Computed values

1. Zr3Se2 [I4/mmm]: GFN1-xTB (tight binding) (remark: doubtful: it relaxed to a cell whose proportions differ from the given one's by over 8%) density of states N(E) averaged over approximately EF ± 0.4 eV 3.454 states/eV per atom
2. Ag5Al3 [P-4m2], neutral Ag vacancy (site 3 of 4), 32-atom cell: OFR2 density of states N(E) averaged over approximately EF ± 0.4 eV 0.291 states/eV per atom
3. V2MoB6 [#191]: HSE density of states N(E) averaged over approximately EF ± 0.4 eV 0.284 states/eV per atom
4. MnAu14Ge [#38], neutral point defect V_Au (site 7 of 7), supercell of 32 atoms: HSE density of states N(E) averaged over approximately EF ± 0.4 eV 0.292 states/eV per atom, spin polarisation of the electronic states near the Fermi level -3.62 %, net spin magnetic moment per cell 8.983 μB, maximum site-projected spin moment 4.556 μB
5. MoP [#156], point defect Ca_Mo, 1 of 18 replaced: r2SCAN+SOC density of states N(E) averaged over approximately EF ± 0.4 eV 0.396 states/eV per atom
6. HfTa5W6 [#12], neutral point defect Ta_W (14-fold site), supercell of 24 atoms: r²SCAN density of states N(E) averaged over approximately EF ± 0.4 eV 0.879 states/eV per atom
7. BaSr2Ca3 [#123], neutral point defect N_i, supercell of 24 atoms: r2SCAN+SOC density of states N(E) averaged over approximately EF ± 0.4 eV 1.282 states/eV per atom
8. TiTa3NbC5 [Cm]: optB88-vdW density of states N(E) averaged over approximately EF ± 0.4 eV 0.306 states/eV per atom
9. Pd3NiGa4 [R3], Au substituting for Ni, 1 in 4: DFT-LDA density of states N(E) averaged over approximately EF ± 0.4 eV 0.271 states/eV per atom
10. ZrPd2Sb [#194], point defect As_Sb, 1 of 8 replaced: AM05 density of states N(E) averaged over approximately EF ± 0.4 eV 0.562 states/eV per atom
11. Mg2Rh3In [#65]: OFR2 density of states N(E) averaged over approximately EF ± 0.4 eV 0.512 states/eV per atom
12. Sc3Cu6Ga5 [C2/m], neutral Sc vacancy (12-fold site), 28-atom cell: r2SCAN+SOC density of states N(E) averaged over approximately EF ± 0.4 eV 0.452 states/eV per atom